Simulation summary

According to PW91, the (11$\bar{2}$0) surface of Ni$_2$Ge (dinickel germanide) (P6$_3$/mmc) (7.9 Å film) (remark: doubtful: it includes the strain energy of another functional's geometry) has an E$_{surf}$ of 1.23 J/m². According to PET-OMat-S (machine-learned potential), the (11-20) surface of CdZnO2 (R3m) (3.4 Å film) has an E$_{surf}$ of 0.52 J/m². At the CHGNet 0.3.0 (machine-learned potential) level, Li$_2$CoTiO$_4$(010) surface (C2/m) (5.9 Å film) shows an E$_{surf}$ of 0.68 J/m². At the PBE+D3 level, Cd3SSeTe(010) (Imm2) (8.8 Å thick) (remark: doubtful: it includes the strain energy of another functional's geometry) shows an E$_{surf}$ of 0.43 J/m². According to PET-OMAD-S (machine-learned potential), the (010) surface of SnGeN2 (Ima2) (7.7 Å film) has an E$_{surf}$ of 1.12 J/m². According to WC, rock-salt lutetium monosulfide(110) surface (Fm$\bar{3}$m) (9.4 Å film) has an E$_{surf}$ of 1.35 J/m². At the PET-OMat-S (machine-learned potential) level, InGa$_2$AlP$_4$(010) surface (Cm) (9.8 Å film) shows an E$_{surf}$ of 0.63 J/m². At the MACE-MPA-0 (machine-learned potential) level, the (11-20) surface of Pb2SnSe3 (P-3m1) (4.3 Å film) shows an E$_{surf}$ of 0.15 J/m². According to DFT (PBE), the (100) surface of ScBS3 (I-4m2) (3.4 Å film) (remark: doubtful: it includes the strain energy of another functional's geometry) has an E$_{surf}$ of 0.35 J/m². According to RPBE, FePdSi$_2$(001) surface (P2$_1$) (14.0 Å film) (remark: doubtful: it includes the strain energy of another functional's geometry) has an E$_{surf}$ of 1.34 J/m². At the MEAM (force field) level, CoCu(001) surface (P2/m) (18.2 Å film) shows an E$_{surf}$ of 1.41 J/m². According to DFT (PBE), Fe$_3$Co$_2$(0001) surface (R$\bar{3}$m) (8.2 Å film) has an E$_{surf}$ of 2.57 J/m².